Simulation summary

Co₄Zn (space group I4/m) / MACE-MPA-0 (machine-learned potential) / elastic stiffness c44: 105.3 GPa / Poisson's ratio (Hill): 0.329 / polycrystalline longitudinal sound velocity: 5.457 km s⁻¹ / v_t (polycrystal): 2.757 km s⁻¹ / Debye temperature Θ_D from the average sound velocity: 407.6 K
Mg₂Zr₂Ti (space group I4/mmm) / PET-MAD-S 1.6 (machine-learned potential) / elastic stiffness c44: 47.58 GPa / Poisson's ratio (Hill): 0.359 / polycrystalline longitudinal sound velocity: 4.537 km s⁻¹ / v_t (polycrystal): 2.127 km s⁻¹ / Debye temperature Θ_D from the average sound velocity: 255.4 K
MgCd2Hg2S5 (space group I-4m2) / PET-OMat-S (machine-learned potential) / elastic stiffness c44: 25.47 GPa / Poisson's ratio (Hill): 0.351 / polycrystalline longitudinal sound velocity: 3.798 km s⁻¹ / v_t (polycrystal): 1.821 km s⁻¹ / Debye temperature Θ_D from the average sound velocity: 206.3 K
Ga2TeSe4 (space group I4/m) / HSE06 / elastic stiffness c44: 14.58 GPa / Poisson's ratio (Hill): 0.060 / polycrystalline longitudinal sound velocity: 2.772 km s⁻¹ / v_t (polycrystal): 1.897 km s⁻¹ / Debye temperature Θ_D from the average sound velocity: 204.8 K
Ta₃Nb₄CN₆ (space group P3m1) / PET-OMat-S (machine-learned potential) / elastic stiffness c44: 180.6 GPa / Poisson's ratio (Hill): 0.236
Mg₃Y₃AgZn₂ (space group P6̄2m) / SevenNet-l3i5 (machine-learned potential) (remark: doubtful: it relaxed to a cell whose proportions differ from the given one's by over 8%) / elastic stiffness c44: 30.39 GPa / Poisson's ratio (Hill): 0.384 / polycrystalline longitudinal sound velocity: 3.995 km s⁻¹ / v_t (polycrystal): 1.734 km s⁻¹ / Debye temperature Θ_D from the average sound velocity: 204.5 K
SmRh (space group Pm-3m) / r2SCAN / elastic stiffness c44: 31.73 GPa / highest spin magnetic moment among all atomic sites: 5.246 Bohr magnetons / Poisson's ratio (Hill): 0.390 / polycrystalline longitudinal sound velocity: 3.345 km s⁻¹ / v_t (polycrystal): 1.418 km s⁻¹ / Debye temperature Θ_D from the average sound velocity: 172.5 K
MgTi₃O₆ (space group R3̄) / SevenNet-l3i5 (machine-learned potential) / elastic stiffness c44: 40.09 GPa / Poisson's ratio (Hill): 0.303 / polycrystalline longitudinal sound velocity: 7.123 km s⁻¹ / v_t (polycrystal): 3.789 km s⁻¹ / Debye temperature Θ_D from the average sound velocity: 565.4 K
Ca2ZnNAs (space group P4/mmm) / PET-OMAD-S (machine-learned potential) / elastic stiffness c44: 57.94 GPa / Poisson's ratio (Hill): 0.213
Ru₅Ir₃AgCu (space group P3m1) / PET-OMat-S (machine-learned potential) / elastic stiffness c44: 81.05 GPa / Poisson's ratio (Hill): 0.298
BaPtO₃ (space group P6₃mc) / SevenNet-l3i5 (machine-learned potential) / elastic stiffness c44: 9.71 GPa / Poisson's ratio (Hill): 0.342
Pt₃PdNi₄ (space group P4mm) / EAM (force field) / elastic stiffness c44: 87.92 GPa / Poisson's ratio (Hill): 0.370